Computed values

| Crystal | Symmetry | Case | Method | Remark | Longitudinal sound speed in the polycrystalline material [km s⁻¹] | Aggregate shear-wave velocity V_S [km s⁻¹] | Elastic-constant Debye temperature T_D [K] | observed |
|---|---|---|---|---|---|---|---|---|
| USn | P4/mmm | - | PBEsol | - | 2.916 | 1.504 | 177.4 | - |
| Ba3GeO | Pm-3m | - | r²SCAN | - | 3.840 | 2.275 | 238.7 | - |
| Fe4PdPt3 | Pmmm, orthorhombic | - | r²SCAN | - | 4.825 | 2.483 | 344.7 | - |
| RuCu7 | Fm-3m | - | GFN1-xTB (tight binding) | - | 3.752 | 1.646 | 230.3 | - |
| NaPbSbZn | F-43m, cubic | - | PBEsol | - | 2.548 | 0.841 | 96.09 | - |
| Br6CsKMo | F-43m, cubic | - | PET-OMat-S (machine-learned potential) | - | 1.826 | 0.857 | 87.26 | - |
| W4PdGaS8 | F-43m | - | r²SCAN | - | 4.566 | 1.705 | 218.9 | - |
| B4FeNi7 | Cmm2, orthorhombic | - | r²SCAN | - | 7.134 | 3.712 | 603.1 | - |
| BeCd3S3Te | Amm2, orthorhombic | - | PBEsol | - | 4.232 | 2.064 | 239.5 | - |
| InAl3P2Sb2 | Cmm2 | - | SG4 | - | 5.086 | 2.740 | 309.4 | - |
| GaIrLiNi | F-43m, cubic | constrained to the MgIrNiGa lattice | PET-OMat-S (machine-learned potential) | - | 3.997 | 2.220 | 306.7 | - |
| Fe3Sn | Pm-3m, cubic | - | SevenNet-0 (machine-learned potential) | - | 5.266 | 2.687 | 373.1 | - |
| Al2Ga2InSb5 | P1, triclinic | - | PET-OMat-S (machine-learned potential) | - | 3.972 | 2.268 | 238.0 | - |
| O4SrV2 | Cmcm, orthorhombic | - | r²SCAN | - | 7.540 | 4.186 | 620.0 | - |
| LaLi5 | F-43m, cubic | - | SevenNet-0 (machine-learned potential) | - | 4.109 | 2.073 | 238.9 | - |
| NbRu2Zn | Fm-3m, cubic | - | MACE-MPA-0 (machine-learned potential) | - | 6.082 | 3.212 | 432.8 | - |
| W3Pt | Pm-3n | - | PET-OMat-S (machine-learned potential) | - | 4.420 | 1.923 | 256.5 | - |
| ordered Ge0.2Si0.8C | Cm, monoclinic | - | GFN1-xTB (tight binding) | - | 10.24 | 6.089 | 890.2 | - |
| LiPt3 | Pm-3m, cubic | constrained to the ErPt3 lattice | PET-OMat-S (machine-learned potential) | - | 2.607 | 1.400 | 180.3 | - |
| AlMn | Pm-3m, cubic | - | CHGNet 0.3.0 (machine-learned potential) | doubtful: the cell is unstable against strain in DFT | 4.888 | 2.111 | 302.7 | - |
| FeGe2Mn | P4/mmm, tetragonal | - | PBEsol | - | 5.359 | 2.395 | 352.8 | - |
| MoCr4Zn | F-43m | - | PET-OMat-S (machine-learned potential) | - | 6.544 | 3.458 | 491.4 | - |
| AuPd4Sc | F-43m, cubic | - | PET-OMat-S (machine-learned potential) | - | 4.380 | 2.186 | 284.1 | - |
| Cr3In | Pm-3n | - | SevenNet-0 (machine-learned potential) | doubtful: the cell is unstable against strain in DFT | 5.364 | 2.127 | 298.0 | - |
| CoNiY2 | P4/mmm, tetragonal | - | PBEsol | - | 4.702 | 2.465 | 311.9 | - |
| Mg6O8Ti | Fm-3m, cubic | - | rigid-ion Morse (force field) | - | 8.523 | 4.887 | 741.9 | - |
| Be6CdHgSe8 | F-43m, cubic | - | MACE-MPA-0 (machine-learned potential) | - | 4.646 | 2.470 | 300.2 | - |
| Sm-type Li | - | - | LDA | - | 6.448 | 3.424 | 428.4 | Li (bcc, Im-3m): Debye temperature 335 K (calorimetric, low-temperature limit); Li (phase not stated): longitudinal speed of sound 6030 m/s (83 K), transverse speed of sound 2820 m/s (83 K) |
| MnPtRhTa | I-4m2, tetragonal | - | PBEsol | - | 5.075 | 2.797 | 381.7 | - |
| Mg2O4SnZn | C2/m, monoclinic | - | PBEsol | doubtful: it relaxed to a cell whose proportions differ from the given one's by over 8% | 6.030 | 3.027 | 451.8 | - |
| CuPdSc2 | Fm-3m, cubic | - | PET-OMAD-S (machine-learned potential) | - | 4.981 | 2.524 | 327.5 | - |
| Fe8GaGe2 | Immm, orthorhombic | - | PBEsol | doubtful: it relaxed to a cell whose proportions differ from the given one's by over 8% | 5.641 | 2.771 | 403.7 | - |